Computed values

At the G0W0@ωB97X-D3(BJ)//ωB97X-D3(BJ) level, gaseous Hthd (name: 2,2,6,6-tetramethyl-3,5-heptanedione (enol)) shows a binding energy of occupied level 13, counted from the highest, with levels of like energy grouped of 15.4 eV, a binding energy of occupied level 14, counted from the highest, with levels of like energy grouped of 16.0 eV, a binding energy of occupied level 15, counted from the highest, with levels of like energy grouped of 17.0 eV, a binding energy of occupied level 16, counted from the highest, with levels of like energy grouped of 17.6 eV, a binding energy of occupied level 17, counted from the highest, with levels of like energy grouped of 18.2 eV and a binding energy of occupied level 18, counted from the highest, with levels of like energy grouped of 20.0 eV.
According to rev-vdW-DF2, the reaction Si2Cl6* → SiCl2SiCl3* + Cl* on Si-terminated PtSi(011) (axes b < a < c) precovered with 5.7 Cl per nm² (surface cell area 1.58 nm²) (remark: this method missed its lab check on clean surfaces' barriers; the surface itself rearranges; DFT didn't follow the whole path; it binds differently on the clean surface) has a transition-state energy relative to that on the clean surface, both referenced to the gas phase of 1.95 eV.
According to HISS + transition-state theory with a kT/h prefactor, a Ge dangling bond (backed by two Si and one Ge) near the interface of SiO2 on relaxed Si0.5Ge0.5(001) (0.5 Å into the Si0.5Ge0.5 from interface 2, total charge 0, reaction: Ge-H + HF → Ge-F + H2) (remark: one path at one site in one model; the products have a lower arrangement; not checked against measurements) has a decadic logarithm of the ZPVE-corrected rate constant of the reverse reaction in s⁻¹ at 125 °C of -1.8 and a decadic logarithm of the ZPVE-corrected rate constant of the reverse reaction in s⁻¹ at 400 °C of 4.4.
At the r2SCAN level, an O atom (bonded to 2 In and 2 Zn at 2.00 to 2.20 Å) in a-InZnO (In:Zn = 1:1) (non-defective cell, melt-quench realization 7) (remark: such values missed their lab check; a learned potential made the glass) shows a ¹⁷O NMR quadrupolar coupling parameter C_Q of -1.03 MHz and a ηQ of 0.63.
At the r²SCAN+rVV10 on rescaled rev-vdW-DF2 geometries level, inward diffusion of S at the Si-terminated TaSi2(10-12) surface (1.0 S atoms/nm², from its most stable site up to 2.15 Å deep to that 2.15 to 4.3 Å deep) (remark: not checked against measurements; a host atom moved far off its site; metastable, as a structure with a displaced host atom lies over 1 eV lower; the saddle leads to a state with a displaced host atom; not the effective barrier, as the route passes a lower minimum that would trap the atom) shows a saddle-point energy relative to the initial site, ZPE not included of 1.18 eV.
At the B3LYP-D4/C-PCM with 12 explicit outer waters level, the aqueous species WOF5(OH)³⁻ (pentagonal bipyramidal, doublet) shows a mean W–F bond distance of 2.054 Å, a d_avg(W=O) of 1.848 Å, a ⟨r(W–OOH)⟩ of 1.982 Å, a number of H-bonds donated to outer-shell waters of 0.00 and a total number of HBs accepted from the outer solvating waters of 11.
According to HSE06 on r²SCAN geometries, an In atom (bonded to 5 O at 2.07 to 2.33 Å) in a-InGaO (In:Ga = 2:1) (non-defective cell, melt-quench realization 8) (remark: such values missed their lab check, which had only other elements; a learned potential made the glass) has a QCC C_Q for In-115 of 396 MHz.
At the r2SCAN level, an In-on-Hf substitution in HfN (hafnium nitride) [Fm-3m] shows a Bader charge on In of 1.66 e, a μ(In) of 0 μB, a defect relaxation volume of 2.7 Å³ and a minimum In-N distance of 2.27 Å.
According to TASK on r²SCAN geometries, 3C-SiC (space group F-43m) doped with 1.5×10²¹ cm⁻³ V occupying 3.12% of the C sites (neutral dopant in a 3m configuration, repeated periodically, cell clamped at the dopant-free r2SCAN lattice, SO coupling ignored) (remark: not checked against measurements) has a conduction electron group velocity as a fraction of the undoped band's at the filling level for one electron per dopant atom, corrected for folding by the dopant superlattice of 0.79, a Bloch spectral weight of the unfolded CB where EF would lie if each dopant donated one electron of 60 %, a V character of the CB (at EF for 1 e⁻ per dopant) of 21 % and a pre-doping CB weight on the replaced atom at EF for 1 e⁻ per dopant of 0.9 %.
According to transition-state theory on PBEsol with r²SCAN+rVV10's prefactor, a lone Cu adatom at a square-microfaceted A step on Re(0001) (remark: the same calculation in r2SCAN+rVV10 missed its lab check on barriers) has a hop frequency per pathway along the bottom of the step at 25 °C of 61 s⁻¹, a hop frequency per pathway along the bottom of the step at 100 °C of 10000 s⁻¹, a hop frequency per pathway along the bottom of the step at 250 °C of 3.4e+06 s⁻¹ and a hop frequency per pathway along the bottom of the step at 400 °C of 8.5e+07 s⁻¹.
At the HSE06 level, an O vacancy with added 2 H near the interface of amorphous SiO2 on β-Ga2O3(-201) (1.0 Å into the β-Ga2O3 from interface 1) (remark: one site in one model; the passivant doesn't stay bonded at the defect; includes a wider rearrangement of the stack; not checked against measurements) shows a binding energy (positive if bound) relative to 2 free H atoms (Fermi level at the VBM of β-Ga2O3) of 9.78 eV and a binding energy (positive if bound) relative to 2 free H atoms (Fermi level at mid-gap of β-Ga2O3) of 5.59 eV.
According to r²SCAN+rVV10, a single Au adatom on Ta(110) under 3% of biaxial compression has a nearest Ta neighbor distance in the transition-state geometry of the most favorable hop of 2.63 Å, a Δz from the clean surface's topmost atom, at the saddle point of the hop with the lowest activation energy of 2.15 Å, a Bader partial charge at the lowest-barrier hop's transition state of -0.69 e and an abs(ms) of the adatom from Hirshfeld partitioning, saddle point of the lowest-barrier hop of 0.00 μB.